Calculated properties

At the r²SCAN+SOC level, the (100) TaNbNi surface [No. 70] (7.5 Å thin film) shows an electron work function of 4.34 eV. At the r²SCAN level, the (110) MnFe4Al3 surface [No. 123] (7.9 Å thin film) (remark: doubtful) shows an electron work function of 4.43 eV. At the GGA-PBEsol level, the (100) RhSnTe surface [No. 14] (11.8 Å thin film) shows an electron work function of 4.85 eV. At the HISS level, the (110) SrCa2Au3 surface [No. 123] (5.1 Å thin film) shows an electron work function of 2.57 eV. At the GGA-PBEsol level, a thin (100)-oriented layer of Ca2CuFeO3S (roughly 8 Å in thickness, outermost Fe sites occupied by Co) shows an electron work function of 4.07 eV. At the N12 level, the (010) Mg5VRh6 surface [No. 65] (12.9 Å thin film) shows an electron work function of 3.68 eV. At the HSE level, the (10-10) MnFeAs surface [No. 189] (16.1 Å thin film) shows an electron work function of 4.26 eV. At the HISS level, the (001) surface of Ti2TaGe6 [C222] (20.2 Å film) shows an electron work function of 4.20 eV. According to GGA-PBEsol, the (10-10) surface of Cs4RbCuSb2 [R-3m] (9.1 Å film) has an electron work function of 1.58 eV. According to HSE, the (001) Zr2Ti2N3 surface [No. 12] (10.2 Å thin film) has an electron work function of 3.50 eV. At the r²SCAN level, a thin (101)-oriented layer of La3Ta2N6 (~12 Å thick) shows an electron work function of 2.44 eV. At the HSE level, the (11-20) surface of BaNi2Si [P63/mmc] (10.0 Å film) shows an electron work function of 2.69 eV. At the r²SCAN level, the (001) ScZnIn2 surface [No. 63] (9.9 Å thin film) shows an electron work function of 3.99 eV. According to DFT-LDA, the (110) surface of RuPtP [F-43m] (3.9 Å film) has an electron work function of 5.40 eV. At the r²SCAN level, the (010) AgTeI surface [No. 12] (8.4 Å thin film) shows an electron work function of 5.33 eV. At the HISS level, the (101) RhCo surface [No. 123] (10.5 Å thin film) shows an electron work function of 4.73 eV. According to r²SCAN, the (001) Zr2RhNi6 surface [No. 12] (6.0 Å thin film) has an electron work function of 4.88 eV. At the GGA-PBEsol level, the (10-10) surface of RhCu5 [R32] (5.1 Å film) shows an electron work function of 4.60 eV. According to r²SCAN, the (10-10) PdSn surface [No. 194] (7.1 Å thin film) has an electron work function of 4.34 eV. At the r²SCAN level, the (110) surface of MgHfCuZn [F-43m] (6.7 Å film) shows an electron work function of 4.33 eV. At the GGA-PBEsol level, the (100) TiW3N4 surface [No. 44] (5.7 Å thin film) shows an electron work function of 4.47 eV. At the GGA-PBEsol level, the (001) Sn3Se4 surface [No. 12] (12.4 Å thin film) shows an electron work function of 4.92 eV. According to HSE06+D3(BJ), a sheet of NbSn2S6 [R-3] (1 layer) (remark: doubtful: the cells may differ in a second way, such as a distortion that only some of them made, so their differences needn't come from the stated change) has an electron work function of 6.07 eV. At the DFT-LDA level, the (100) NiAu2In surface [No. 139] (6.1 Å thin film) shows an electron work function of 4.90 eV. According to vdW-DF-cx, the (11-20) MnFe2Ni surface [No. 156] (7.3 Å thin film) has an electron work function of 4.07 eV. According to r²SCAN, a thin (001)-oriented layer of Fe2Ir5Ni2 (film thickness ~11 Å, plane indexed on the ordered lattice, Ru replacing the outermost Fe atoms) (remark: doubtful) has an electron work function of 5.26 eV. According to sX-LDA, the (100) surface of Mg2Si (magnesium silicide) [No. 129] (8.3 Å thin film) has an electron work function of 3.83 eV. According to r²SCAN, the (110) Ru2RhPt surface [No. 99] (5.7 Å thin film) has an electron work function of 5.04 eV. According to GGA-PBEsol, a (10-10) film of Sr5Mg (about 12 Å thick ({11-20} on the underlying hexagonal axes), with Ba for the outermost Sr) has an electron work function of 2.45 eV. According to HSE, the (110) W2IrRh surface [No. 123] (7.7 Å thin film) has an electron work function of 4.75 eV. According to GGA-PBEsol, a thin (100)-oriented layer of TaNb2W2Mo (film thickness ~10 Å, plane indexed on the ordered lattice, Al replacing the outermost Mo atoms) has an electron work function of 3.86 eV. At the r²SCAN level, a free-standing 2D crystal of SbP (antimony phosphide) [No. 2] (number of layers: 2) (remark: doubtful) shows an electron work function of 4.54 eV.